| Compound | Space group | System | Functional | Remark | Surface energy [J/m²] |
|---|---|---|---|---|---|
| SrCaZnP2 (010) | Cmc2_1, orthorhombic | 8.0 Å thick film | DFT (r2SCAN) | - | 0.9 |
| Hf3Pd5 (110) | P4/mmm, tetragonal | 12.0 Å thick film | DFT (PBEsol) | - | 1.7 |
| Pt2PdIn4 (10-11) | R-3m, rhombohedral | 3.6 Å thick film | hybrid DFT (HSE06) | doubtful: it includes the strain energy of another functional's geometry | 0.7 |
| Cs2IrCl4Br2 | I4/mmm | (100) surface, 14.8 Å film | N12 | doubtful: it includes the strain energy of another functional's geometry | 0.1 |
| CaSn2Bi2 (10-11) | R-3m, rhombohedral | 7.7 Å thick film | DFT (PBEsol) | - | 0.7 |
| Rb4HfTe4 (110) | I-42m, tetragonal | 10.5 Å thick film | r²SCAN+SOC | doubtful: it includes the strain energy of another functional's geometry | 0.2 |
| PbN3Br (010) | Pnma, orthorhombic | 8.4 Å thick film | r²SCAN+rVV10 | - | 0.3 |
| KAuSe (010) | Cmcm, orthorhombic | 12.2 Å thick film | WC | - | 0.2 |
| Sc2Pd3Al (10-10) | P-3m1, trigonal | 3.9 Å thick film | hybrid DFT (HSE06) | doubtful: it includes the strain energy of another functional's geometry | 1.5 |
| BaMgCu | P4/nmm | (100) surface, 4.3 Å film | DFT (PBEsol) | - | 0.6 |
| SrAg2GaSn (010) | Imm2, orthorhombic | 4.5 Å thick film | BLYP | doubtful: it includes the strain energy of another functional's geometry | 0.5 |
| GeO2 (010) | Pna2_1, orthorhombic | 10.8 Å thick film | hybrid DFT (HSE06) | - | 1.6 |
| Tl2ZnSiTe4 | I-42m | (100) surface, 8.3 Å film | PET-OMat-S (machine-learned potential) | - | 0.1 |
| RhCoPt2 (10-10) | R-3m, rhombohedral | 7.8 Å thick film | DFT (PBEsol) | - | 2.4 |
| Hf3RhAu2Al3 (10-10) | P-62m, hexagonal | 5.8 Å thick film | DFT (r2SCAN) | - | 2.1 |
| CaF2-type UN2 (111) | - | 15.1 Å thick film | hybrid DFT (HSE06) | - | 1.1 |
| Rb4SSe (101) | P4/mmm, tetragonal | 4.5 Å thick film | PET-OMat-S+D3(BJ) (machine-learned potential) | - | 0.2 |
| Nb8Au | I4/mmm | (100) surface, 19.3 Å film | r²SCAN+SOC | doubtful: it includes the strain energy of another functional's geometry | 2.9 |
| CaMgIn (100) | P4/nmm, tetragonal | 13.3 Å thick film | r²SCAN+SOC | - | 0.8 |
| V5Se4 (101) | I4/m, tetragonal | 9.2 Å thick film | DFT (r2SCAN) | doubtful: the cells may differ in a second way, such as a distortion that only some of them made, so their differences needn't come from the stated change | 1.3 |
| Pb5STe4 (100) | C2/m, monoclinic | 12.9 Å thick film | r²SCAN+rVV10+SOC | doubtful: it includes the strain energy of another functional's geometry | 0.4 |
| Al5PAsSb3 (11-20) | R3m, rhombohedral | 6.3 Å thick film | hybrid DFT (HSE06) | - | 0.7 |
| YNiP2 (100) | I-4m2, tetragonal | 9.4 Å thick film | DFT-LDA | doubtful: it includes the strain energy of another functional's geometry | 1.9 |
| Hf2Rh2In (100) | P4/mbm, tetragonal | 3.8 Å thick film | DFT (PBEsol) | - | 1.9 |